crystal, space group, method, lattice parameter a [Å], cell parameter along the c axis [Å], crystal density [g/cm^3], average distance from each atom to its closest neighbor [Å]
hafnium zirconium carbide HfZrC2, #123, PBEsol, 3.280, 4.637, 9.778, 2.319